We ran r²SCAN ΔSCF on r²SCAN+rVV10 geometries on a C atom (in a molecule with no bond to the surface; bonded to 2 H, N and C; one of 3 alike) of intact adsorbed NEt3 on clean Cu(111) surface (adsorption density 1.14 nm⁻²) (remark: not checked against measurements; a charge-transfer final state, so the main line may lie higher) and found that its core-level C 1s binding-energy shift (relative to C bonded to 2 H, N and C in gaseous NEt3, after adding the adsorbate-free surface's work function) is -0.86 eV and its final-state (screening) part of the C 1s shift (relative to C bonded to 2 H, N and C in gaseous NEt3, after adding the adsorbate-free surface's work function) is -2.37 eV.
We ran LAK on r²SCAN geometries on an O atom (bonded to 1 In and 2 Ga at 1.86 to 2.18 Å) in amorphous In-Ga oxide (In:Ga = 1:2) (defect-free, quenched sample 7) (remark: such values missed their lab check; a learned potential made the glass) and found that its electric quadrupole coupling constant C_Q of the O-17 nucleus is 4.86 MHz.
We ran rev-vdW-DF2 on N2O* → N2* + O* on acac-precovered Ru(0001) (2.5 acac/nm²) (1.59 nm² cell, acac: acetylacetonate) (remark: this method missed its lab check on clean surfaces' barriers; the clean surface's value is doubtful; the clean surface's cell may differ in width) and found that its TS energy shift, covered minus clean surface, gas-referenced is -0.04 eV.
When AlCp adsorbed on Al-terminated NiAl(100) is calculated with rev-vdW-DF2 (remark: an adsorbate's ring lies on the surface, and has nearly left its metal), the adsorption zero-point energy difference, adsorbed minus free state is -0.06 eV, the work function shift on adsorption at 1 adsorbate per 1.0 nm² is -0.01 eV and the highest harmonic vibrational frequency of the adsorbate is 2950 cm^-1.
We ran hybrid DFT (HSE06) on a Lu_Hf-Vac_O pair in m-hafnium(IV) oxide (charge 0, spin 1/2, on the O site with 3 Hf at a mean 2.08 Å, about C1 symmetry, nucleus: Hf with 7 O at 2.04 to 2.25 Å, 3.38 Å from the atom with the most spin) (remark: hardly checked against measurements for such a metal; the orbital term is left out, and may be large; the isotropic part lacks core polarization) and found that its principal component of A(¹⁷⁷Hf) with the smallest absolute value is 15.6 MHz, its intermediate-magnitude principal value of the ¹⁷⁷Hf hyperfine tensor is 16.2 MHz and its hafnium-177 hyperfine interaction tensor eigenvalue farthest from zero is 17.2 MHz.
When N-decorated O vacancy near the interface of amorphous ZrO2 on amorphous Al2O3 (0.1 angstroms inside the Al2O3 (amorphous) from interface 1) is calculated with hybrid DFT (HSE06) (remark: one site in one model), the net spin magnetic moment in charge state +4 is 1 μB, the N–O bond length, the shortest bond of the N atom, in charge state +4 is 1.287 Å, the IAO atomic charge of N for the defect in charge state +4 is 0.10 e and the largest Hirshfeld atomic magnetic moment, on N, in charge state +4 is 0.48 μB.
We ran PBEsol on HSE06 geometries on a Vac_O-Vac_O pair in zircon (ZrSiO4) (charge +1, spin 1/2, about C2v symmetry, nucleus: Zr with 6 O at 2.11 to 2.23 Å, 2.95 Å from the atom with the most spin) (remark: hardly checked against measurements for such a metal; the orbital term is left out, and may be large; the isotropic part lacks core polarization) and found that its b(⁹¹Zr) (axial hf coupling, A∥ = a + 2b) is -4.36 MHz.
We ran PBEsol ΔSCF on r²SCAN+rVV10 geometries on an N atom (in C9H17HfN2; bonded to 2 C and Hf; one of 2 alike) of reacted HfCp(NMe2)3 (split into C9H17FHfN2 (with F from the slab, with no bond to the surface) and C2H6N (on Si)) on (2×1)-reconstructed Si(100) surface with each dimer atom capped by one F (adsorption density 0.85 nm⁻²) (remark: not checked against measurements; other products may be lower) and found that its nitrogen 1s core-electron binding-energy shift relative to N bonded to 2 C and Hf in gaseous HfCp(NMe2)3, averaged over 3 such atoms is 0.52 eV.
We ran DFT (PBEsol) on Ta at the metal/ceramic-type coincidence boundary joining Ir(111) to the Si-terminated (111) face of 3C-SiC (one solute per 0.77 nm² of interface, lattice-matched at 4:3 surface cells with a 30° twist, mismatch strain of 1.9% and 1.9% taken up by SiC) (remark: the same calculation in r2SCAN missed its lab check; an idealized interface, with no sites tried inside the SiC; the conductor would break within itself first; includes a transfer of charge that parted faces wouldn't have) and found that its change in Griffith work of interfacial separation per solute atom (Rice-Wang, negative if embrittling), solute on the SiC fracture surface is 3.88 eV.
When Hf on Si's site next to Mg on Si's site in alpha-quartz SiO2 in P3221 (charge -1, spin 1/2, about C1 symmetry, nucleus: O with 1 Si at 1.58 Å and 1 Mg at 1.88 Å, 2.41 Å from the atom with the most spin) is calculated with hybrid DFT (HSE06) (remark: HSE06, which gave the structure, may spread the hole too far), the isotropic ¹⁷O hyperfine constant A_iso is -42.8 MHz, the ¹⁷O dipolar hyperfine coupling T (A∥ = a_iso + 2T) is -30.3 MHz, the ¹⁷O NQCC is 2.46 MHz, the quadrupolar asymmetry parameter ηQ is 0.65, the ∫(ρ↑ − ρ↓) dV over the atom's Voronoi cell is 0.178 electrons and the atomic s spin population ρs (PAW sphere) is 0.006 electrons.
We ran r²SCAN+rVV10//rev-vdW-DF2 on the reaction chd* → cyclo[CH2CHCHCHCHCH]* + H* on Rh(100) (chd: 1,3-cyclohexadiene) (remark: the same calculation in rev-vdW-DF2 missed its lab check) and found that its activation energy from the adsorbed reactant is 0.16 eV and its ETS − E(gas-phase reactant) is -2.96 eV.
We ran r²SCAN-D4/SMD//B3LYP-D4 on the aqueous cleavage of the Si-Ge bond of Si(GeH3)(OH)2-GeH3 (a cluster model of SiGe) by F⁻ (1 further explicit water, etchant at 1 mol/L, associative path) (remark: this method missed its lab check; with so few waters the separated reactants lie too high, so the etchant seems too reactive) and found that its ΔG(separated reactants → product complex) at 25 °C is -97.7 kJ/mol.
We ran rev-vdW-DF2 on substitutional Ru at the Ti site 5.1 Å below the Si/Ti-terminated TiSi(210) surface (lattice constants b < c < a) (remark: this method missed its lab check on pure metals) and found that its energy to replace one titanium atom with ruthenium using the elemental solids as reservoirs is 1.37 eV.
When a F_O-Vac_Ga pair in monoclinic gallium sesquioxide (Ga site with 4 O neighbours at a mean 1.84 Å and O site with 3 Ga neighbours at a mean 1.91 Å, magnetic moment 1 μ_B at q = -1 and 0 μ_B at q = -2, metastable configuration at q = -2) is calculated with hybrid DFT (HSE06) (remark: such energies were too low in their lab check), the Eem for electron capture at q = -1 (vertical, if radiative) is 0.68 eV and the vertical photoionization energy for electron emission from charge state -2 is 3.21 eV.
When SiH3N(CH3)2 adsorbed on Si-terminated PtSi(011) (axes b < a < c) precovered with 3.8 CH2CHCH2 per nm² (slab cell with a surface area of 1.58 nm²) is calculated with RPBE//rev-vdW-DF2 (remark: the same calculation in rev-vdW-DF2 missed its lab check on clean surfaces; it binds differently on the clean surface), the adsorption energy difference from the bare surface (positive if weaker) is 0.57 eV.
We ran DFT (r2SCAN) on interstitial hydrogen near the interface between amorphous HfO2 and the underlying amorphous In2O3 (on the a-In2O3 side, 0.9 Å from interface 1, bonds: 1 O at charge +1, 2 In at charge -1, Fermi level at the valence band maximum of a-In2O3, chemical potential from H2 molecules) (remark: one site in one model; its depth differs with its charge; not checked against measurements) and found that its formation energy of the -1 charge state is 3.10 eV.